DFT results

1. Cu₂SiS₂Te (Imm2, #44): DFT-r2SCAN (remark: doubtful) ⟨ε∞⟩ 8.925, long-wavelength index of refraction (isotropic average) 2.987
2. HfTiZnIn (P4mm), +1.2% biaxial strain in the (001) plane: r2SCAN+SOC N(E) within ~0.2 eV of EF 0.938 states/eV per atom, mean Fermi speed 2.543 10⁵ m/s, E_strained − E_unstrained 1.804 meV per atom, mean in-plane normal stress in the tension-positive convention 1.151 GPa